formula  space group  system  expt.  functional  remark  computed bandgap [eV]
cubic ZrSrO3  -  -  -  B3LYP  -  5.2
orthorhombic Si2GeO6  C222  -  -  PBE  -  4.8
trigonal TiO2  P3_221  (11-20)-plane biaxial strain: +2.4%, cell clamped out of plane  unstrained TiO2 (phase not stated): band gap 3.0 eV (298 K)  HSE06  -  4.8
rhombohedral OsLiO3  R-3c  -3% (0001) biaxial strain  -  r²SCAN  -  0.0
rhombohedral InB5N6  R32  -  -  LDA  -  3.1
AlNbO4  P-4m2  -  -  GW (G0W0@PBE)  -  3.5
AuO4I  I-42m  -  -  HSE06+D3(BJ)  -  0.0
orthorhombic ordered Ga0.75Al0.25P0.5Sb0.5  Fmm2  -  -  HSE06@PBE  -  0.8
monoclinic La2Si2O7  P2_1/m  +0.5% (001) biaxial strain  -  PBEsol  -  4.9
MnRu2CoGe2  P3m1  -  -  LDA  -  0.0
tetragonal Hf2BiNaO6  P4mm  -  -  HSE06  -  4.2
lepidocrocite (HFeO2)  Cmcm  -  -  r²SCAN  not the ground state  0.6